Calculations on HfWTi3C5 (R3m, #160) (-1.5% biaxial strain in the (0001) plane) with DFT-PBEsol yield a volume of 10.2 Å³/atom.
With PBE+D3(BJ), we obtain for ordered ZrSe1.5S0.5 (Cm, #8) (on the lattice of Sn2Se3S) (remark: doubtful) a mean electron effective mass of 0.56 m_e.